Simulation summary

Task: estimate the DFT-r2SCAN result for a neutral Sr vacancy (V_Sr) in SrZnPF (space group P4/nmm) (under strontium-rich conditions).
Answer: unrelaxed formation energy 6.45 eV and change of net moment 0.0 μB

Task: estimate the DFT-r2SCAN result for a neutral O vacancy (V_O) in Ruddlesden–Popper Sr3Ti2O7 (Wyckoff position 2b (0, 0, 0.5), in the O-rich limit).
Answer: unrelaxed formation energy 6.27 eV and change of net moment 0.0 μB

Task: estimate the DFT-r2SCAN result for a neutral P vacancy (V_P) in MnNiP (manganese nickel phosphide) (space group P-62m) (under P-rich growth conditions, 1a site at x = 0, y = 0, z = 0).
Answer: unrelaxed formation energy 2.25 eV and change of net moment 1.7 μB

Task: estimate the DFT-r2SCAN result for a neutral La vacancy in LaNi2B2C (space group I4/mmm) (La-rich).
Answer: unrelaxed formation energy 4.71 eV and change of net moment 0.0 μB

Task: estimate the DFT-r2SCAN result for a neutral N vacancy (V_N) in Sc5Hf3N8 (scandium hafnium nitride) (space group R-3m) (N-rich growth conditions, 6c site at fractional coordinates (0, 0, 0.25)).
Answer: unrelaxed formation energy 4.76 eV and change of net moment 0.0 μB

Task: estimate the DFT-r2SCAN result for a neutral Ni vacancy in Ta3Ni2Si (space group Fd-3m) (Ni-rich).
Answer: unrelaxed formation energy 2.58 eV and change of net moment 0.0 μB

Task: estimate the r2SCAN+rVV10 result for a neutral S vacancy (V_S) in C12H8CdN8S2 (space group P-1) (under sulfur-rich conditions).
Answer: unrelaxed formation energy 1.61 eV and change of net moment 0.0 μB

Task: estimate the DFT-r2SCAN result for a neutral Mg vacancy (V_Mg) in E-Mg3Cr2Al18 (under Mg-rich growth conditions, 8a site at x = 0.12, y = 0.12, z = 0.12).
Answer: unrelaxed formation energy 0.36 eV and change of net moment -0.8 μB

Task: estimate the DFT-r2SCAN result for a neutral K vacancy (V_K) in Rb2KHoF6 (rubidium potassium holmium fluoride) (space group P21/c) (under potassium-rich conditions).
Answer: unrelaxed formation energy 7.74 eV

Q: What does DFT-r2SCAN give for a neutral P vacancy in CaP3 (space group P-1) (site 2i at 0.37 0.68 0.89, P-rich)?
A: The unrelaxed formation energy is 1.86 eV.

Task: estimate the DFT-r2SCAN result for a neutral O vacancy (V_O) in lithium triniobate (LiNb3O8) (space group P21/c) (Wyckoff position 4e at (0.15, 0.07, 0.45), O-rich limit).
Answer: unrelaxed formation energy 5.97 eV and change of net moment 0.0 μB

Task: estimate the DFT-r2SCAN result for a neutral O vacancy (V_O) in thenardite-type silver sulphate (under oxygen-rich conditions).
Answer: unrelaxed formation energy 3.01 eV and change of net moment 0.0 μB